DFT results

Q: What does LAK on r2SCAN geometries give for an O atom (bonded to 2 In and 1 Ga; 2.79 Å from the defect) at an O vacancy (charge 0; the missing O was bonded to 1 In and 2 Ga; nearest metals Ga at 1.4 Å, Ga at 1.5 Å, In at 2.3 Å, In at 3.3 Å and In at 3.7 Å) in a-InGaZnO4 obtained at a quenching rate of 270 K ps⁻¹ (remark: such values missed their lab check; a learned potential made the glass; includes a lasting rearrangement of the glass)?
A: The NQCC C_Q for ¹⁷O is 3.16 MHz.